Calculated properties

Crystal; Space group; System; Functional; Calculated E_g [eV]
CaLaPdAu; F-43m; (110) surface, 10.2 Å film; HSEsol+SOC; 0.00
Al1 Ni1 Rh1 Y2; -; (100) film, thickness t ≈ 8 Å (ordered-cell indices), Zn substitution at the outermost Al sites; HSE06 hybrid DFT; 0.00